## bulk LaF3 (space group P-3c1), etch reaction LaF3(s) + 2 HI(g) → LaFI2(g) + 2 HF(g)
ωB97M-V//r²SCAN+rVV10 results
remark: only r2SCAN+rVV10 has a lab check's verdict
overall energy of reaction per atom etched: 4.79 eV

## LaCl<sub>3</sub>(10-10) slab, reaction La* + 3 Cl* + 3 Hhfac(g) → La vacancy + La(hfac)3(g) + 3 HCl(g) at a top La atom (originally bonded to 8 Cl), 1.96 nm² supercell
ωB97M-V//r²SCAN+rVV10 results
remark: r2SCAN+rVV10 missed its lab check on which materials etch
overall energy of reaction per atom etched: 3.85 eV

## HfOF<sub>2</sub> in amorphous form, reaction Hf* + 4 F* + Hhfac(g) → Hf vacancy + HfF3(hfac)(g) + HF(g) at a top Hf atom (originally bonded to 6 F), 1.39 nm² supercell
ωB97M-V//r²SCAN+rVV10 results
remark: r2SCAN+rVV10 missed its lab check on which materials etch; one site of one small amorphous model
overall energy of reaction per atom etched: 2.88 eV

## bare wz-ZnO(10-10), reaction Zn* + 2 HCl(g) + pyridine(g) → Zn vacancy holding 2 H + ZnCl2(py)(g) (py = pyridine) at a top Zn atom (originally bonded to 3 O), 1.34 nm² supercell
rev-vdW-DF2//r²SCAN+rVV10 results
remark: not checked against measurements
overall energy of reaction per atom etched: -2.27 eV

## MgF<sub>2</sub>(110) slab, reaction Mg* + 2 F* + 2 H2(g) → Mg vacancy + MgH2(g) + 2 HF(g) at a top Mg atom (originally bonded to 5 F), 1.58 nm² supercell
RPBE//r²SCAN+rVV10 results
remark: r2SCAN+rVV10 missed its lab check on which materials etch
overall energy of reaction per atom etched: 7.62 eV

## periodic bulk crystal of ZnF<sub>2</sub> (space group P42/mnm), etch reaction ZnF2(s) + Hacac(g) → ZnF(acac)(g) + HF(g)
RPBE//r²SCAN+rVV10 results
remark: only r2SCAN+rVV10 has a lab check's verdict
overall energy of reaction per atom etched: 1.00 eV

## ScF<sub>3</sub>(100) surface at its five-coordinated site, reaction Sc* + 3 F* + Hacac(g) → Sc vacancy + ScF2(acac)(g) + HF(g) at a top Sc atom (originally bonded to 5 F), 1.62 nm² supercell
rev-vdW-DF2//r²SCAN+rVV10 results
remark: r2SCAN+rVV10 missed its lab check on which materials etch; the vacancy's form may be peculiar to r2SCAN+rVV10
overall energy of reaction per atom etched: 4.23 eV

## clean α-Al<sub>2</sub>O<sub>3</sub>(0001) surface, reaction Al* + 3 HCl(g) + NH3(g) → Al vacancy holding 3 H + AlCl3(NH3)(g) at a top Al atom (originally bonded to 3 O), 1.37 nm² supercell
HSE06-D3(BJ)//r²SCAN+rVV10 results
remark: not checked against measurements
overall energy of reaction per atom etched: -2.90 eV